| compound | space group | theory | result |
|---|---|---|---|
| In5Nb11O30 | R3m | DFT (r2SCAN) | volume 14.9 Å³/atom |
| InGa₃O₆ | R3̄ | DFT (r2SCAN) | density 6.69 g/cm³; cohesive energy 4.74 eV/atom |